DFT results

We ran r2SCAN meta-GGA on an O atom (bonded to 2 In and 2 Zn; 3.84 Å from the defect) at interstitial H (charge -1; as a hydroxyl; nearest metals Zn at 2.4 Å, Zn at 2.5 Å, Ga at 2.5 Å, Zn at 2.9 Å and Zn at 3.1 Å) in amorphous InGaZnO4 cooled from the melt at 270 K/ps (remark: not checked against measurements; a learned potential made the glass; metals trap two of the electrons, and in HSE06 such forms are almost never as stable as charge +1; without the cell's charged background, about 0.2 eV higher per unit of positive charge; with the core hole its sign may differ) and found that its initial-state O 1s binding energy relative to the average for oxygen in the defect-free film is -0.05 eV and its initial-state chemical shift of the O 1s XPS binding energy from the same atom's defect-free value is -0.03 eV.